Simulation summary

| Formula | Space group | Case | Theory | Result |
|---|---|---|---|---|
| orthorhombic InBa(001) surface | #63 | 8.2 Å thick | PET-MAD-S 1.6 (machine-learned potential) | E_surf 0.51 J/m² |
| Sc3Ag3TeSe5 | P31m | - | r²SCAN | average volume per atom 22.6 Å³/atom |
| Ta2WC3 | I4/mmm | - | LDA | DOS near EF (about ±0.2 eV) 0.378 states/eV per atom |
| orthorhombic Ru4TiGe3 | #47 | - | r²SCAN | heat of formation -0.44 eV/atom |